Calculated properties

1. Al12Ba2Pd7 (P-6): r²SCAN lightness (L*) 77, redness (a*) 4, CIELAB yellow-blue coordinate b* 4, chroma C* 6